Simulation summary

Compound  System  Theory  Remark  a_iso(⁷³Ge) [MHz]  ⁷³Ge anisotropic hf coupling A_aniso (A∥ = A_iso + 2A_aniso) [MHz]
rutile germanium(IV) oxide  substitutional chromium on the germanium site (Cr_Ge), charge 0, spin 1, about D2h symmetry, nucleus: Ge with 6 O at 1.86 to 1.91 Å, 2.87 Å from the atom with the most spin, mean of 2 alike  r2SCAN on HSE06 geometries  the isotropic part lacks core polarization  -13.2  -0.30
Ge (germanium)  nitrogen-silicon pair (N_Ge–Si_Ge), at the measured lattice, charge 0, spin 1/2, about Cs symmetry, nucleus: Ge with 3 Ge at 2.44 to 2.45 Å, with the most spin  r2SCAN on HSE06 geometries  the isotropic part lacks core polarization  -141  -22.5